DFT results

amorphous Si3N4 with 4.3 NH2 and 4.3 NH per nm², reaction [C2H3O2]* + WF6 → F* + [C2H3O2]WF5 at a full inhibitor layer of acetic acid (bound by AcOH + NH2* → C2H3O2* + NH3; 4.3 per nm²), 1.16 nm² cell; optB88-vdW//r2SCAN+rVV10 (remark: not checked against measurements; its edge-sharing tetrahedra may be unusually reactive; one patch of a glass that a learned potential made; the by-product is still bonded; the slab has a lower form); ΔE (separated reactants → intermediate with by-product still attached) 0.75 eV
pristine Ru(0001) surface, reaction Cl* + H* → HCl (ligand's removal by adsorbed hydrogen; following HCl → Cl* + H*), 1.01 nm² surface cell; RPBE//r2SCAN+rVV10 (remark: not checked against measurements); reaction energy ΔE_r to the isolated products 1.63 eV; ΔE_r to the adsorbed product state, prior to desorption 1.77 eV; product desorption energy -0.14 eV